DFT results

[HSE06@PBE] trigonal In5Ga3Se8 (space group No. 156): computed minimum direct band gap = 1.016 eV
[DFT-PBE] orthorhombic Ge5S2Se3 (space group No. 71): atomic volume = 21.9 Å^3/atom